Simulation summary

Within r2SCAN shifted to the HSE06 gap, LaMoO4Br [Pc] is found to have a refractive index n in the crystallographic c direction at λ = 589 nm of 2.17, a refractive index along the b axis at 589 nm of 2.21 and a n (E ∥ a, λ = 589 nm) of 2.24.

Within r²SCAN, TaW2 [Cmcm] is found to have an absorption cross section per particle volume (C_abs/V) for a small sphere immersed in water, 400 to 700 nm of 12 μm²/μm³ and an absorption cross section per particle volume (C_abs/V) for a small sphere immersed in water, 700 to 1350 nm of 4.4 μm²/μm³.

GaAlTe2 [P-6m2] was studied in r2SCAN+rVV10, where its number of electrons in occupied 5p states per Te atom equals 4.2 and its mean energy of the filled tellurium 5p states measured from the valence band edge equals -3.10 eV.

C20H20N10NiO2S4 [P-1] was studied in r2SCAN+rVV10, where its nearest-neighbour N–H distance equals 1.01 angstrom, its nearest-neighbour C–H distance equals 1.08 angstrom, its nearest-neighbour C–O distance equals 1.23 angstrom, its nearest-neighbour C–N distance equals 1.27 angstrom, its minimum C–C interatomic distance equals 1.38 angstrom and its nearest-neighbour C–S distance equals 1.73 angstrom.

K4Fe2O5 [P2_1/c] was studied in r2SCAN+U, where its hole effective mass along the b axis equals 5.7 m_e, its m* of holes at 19° from the a-axis equals 11 m_e and its effective hole mass along a direction tilted 19° from the normal to the a–b plane equals 30 m_e.

CaMgAuAl [Cmc2_1] was studied in r²SCAN, where its D(E_F) equals 0.41 per eV per atom.

Within r²SCAN, Y2NiPt [P2_1/m] is found to have a bandwidth of hyperbolic dispersion of 0.00 eV and a mean interband ε″ (800–2500 nm) of 36.

PtPS4 [P-1] was studied in r2SCAN+rVV10, where its bulk modulus B equals 16 GPa.